* HfSiC2 (Pmc21): HSE06 hybrid DFT E_f -0.2 eV per atom